First-principles data

## InAlO3 [R3m]
DFT (PBEsol) results
remark: without LO-TO splitting
highest zone-center phonon frequency: 648 cm⁻¹

## TiZr3S4Se4 [P3m1]
PET-MAD-S 1.6+D3(BJ) (machine-learned potential) results
remark: without LO-TO splitting
highest zone-center phonon frequency: 331 cm⁻¹